Calculated properties

When an O atom (bonded to 1 In and 2 Ga at 1.87 to 2.22 Å) in amorphous In-Ga oxide (In:Ga = 1:2) (defect-free, quenched sample 3) is calculated with r2SCAN with semicore states (remark: such values missed their lab check; a learned potential made the glass), the nuclear quadrupole coupling constant C_Q of ¹⁷O is 4.09 MHz. We ran r2SCAN on an O atom (bonded to 3 In and 1 Zn; 3.75 Å from the defect) at an O vacancy with one H 6.0 Å away (charge -1; as H on metal; the missing O was bonded to 1 In and 2 Ga; the metals nearest to the vacant site are In at 2.0 Å, Zn at 2.3 Å, Ga at 2.5 Å, Ga at 3.0 Å and In at 3.1 Å) in In-Ga-Zn oxide (amorphous, 2:3:1 metal atomic ratio) (remark: such values missed their lab check; a learned potential made the glass; it may ionize in a larger cell; metals trap two of the electrons, and in HSE06 such forms are almost never as stable as charge +1) and found that its nuclear quadrupole coupling constant C_Q of ¹⁷O is -2.63 MHz and its quadrupolar asymmetry parameter ηQ is 0.56. When an O atom (bonded to 1 Ga and 3 Zn at 1.86 to 2.00 Å) in amorphous In-Ga-Zn oxide (In:Ga:Zn = 1:1:2) (defect-free, quenched sample 7) is calculated with LAK on r2SCAN geometries (remark: such values missed their lab check; a learned potential made the glass), the nuclear quadrupole coupling constant C_Q of ¹⁷O is 1.57 MHz. When an O atom (neighbours In at 2.07 Å (which has 6 O), In at 2.14 Å (6 O), In at 2.15 Å (5 O), In at 2.61 Å (7 O); 2.58 Å from the defect) at interstitial H (charge -1; as H on metal; nearest metals In at 1.9 Å, In at 1.9 Å, In at 2.4 Å, In at 3.1 Å and In at 3.2 Å) in amorphous indium gallium oxide with an atomic In:Ga ratio of 3:1 is calculated with LAK on r2SCAN geometries (remark: such values missed their lab check; a learned potential made the glass; usually not the lowest form at this charge), the nuclear quadrupole coupling constant C_Q of ¹⁷O is 1.71 MHz and the quadrupolar asymmetry parameter ηQ is 0.34. When an O atom (bonded to 2 In and 1 Ga; 3.02 Å from the defect) at an O vacancy (charge +2; the missing O was bonded to 3 In and 1 Ga; nearest metals In at 2.3 Å, Ga at 2.4 Å, In at 2.6 Å, In at 2.8 Å and In at 3.8 Å) in amorphous indium gallium oxide with an atomic In:Ga ratio of 1:1 is calculated with LAK on r2SCAN geometries (remark: such values missed their lab check; a learned potential made the glass), the nuclear quadrupole coupling constant C_Q of ¹⁷O is 4.64 MHz. We ran LAK on r2SCAN geometries on an O atom (bonded to 2 Ga and 2 Zn at 1.90 to 2.11 Å) in amorphous gallium zinc oxide with an atomic Ga:Zn ratio of 5:1 (defect-free, quenched sample 8) (remark: such values missed their lab check; a learned potential made the glass) and found that its nuclear quadrupole coupling constant C_Q of ¹⁷O is 2.44 MHz. When an O atom (bonded to 3 In and 1 Ga; to 2 In and 1 Ga without the defect; 3.69 Å from the defect) at interstitial H (charge +1; as a hydroxyl; nearest metals In at 2.3 Å, Ga at 2.4 Å, Ga at 2.7 Å, In at 3.0 Å and In at 3.2 Å) in amorphous indium gallium oxide with an atomic In:Ga ratio of 2:1 is calculated with LAK on r2SCAN geometries (remark: such values missed their lab check; a learned potential made the glass), the nuclear quadrupole coupling constant C_Q of ¹⁷O is 3.78 MHz. When an O atom (bonded to 3 Ga at 1.89 to 1.94 Å) in amorphous gallium zinc oxide with an atomic Ga:Zn ratio of 1:1 (defect-free, quenched sample 8) is calculated with r2SCAN with semicore states (remark: such values missed their lab check; a learned potential made the glass), the nuclear quadrupole coupling constant C_Q of ¹⁷O is 6.26 MHz.